At the r2SCAN level, ZnTe:Na (F-43m, N_Na = 2.8×10²⁰ cm⁻³, 1.56% of Zn sites) (neutral dopants periodically arranged on sites of -43m symmetry, undoped lattice constants from r2SCAN+rVV10) (remark: not checked against measurements) shows a mean Na nearest-neighbour bond length of 2.837 angstrom, a Na off-center displacement of 0.00 angstrom and a mean radius R$_1$ of the replaced atom's first coordination shell in the dopant-free host of 2.633 angstrom.